Calculated properties

When a neutral W vacancy (site 3 of 4) in Ti2W4CN5 (space group P3m1) (48-atom cell, from the pure elements) is calculated with r2SCAN+SOC (remark: doubtful: it includes the strain energy of another functional's geometry), the defect formation enthalpy ΔH_f is -0.17 eV.
When Y2P2TeSe (space group P-1) is calculated with PET-MAD-S 1.6 (machine-learned potential), the ΔH_f is -1.45 eV per atom.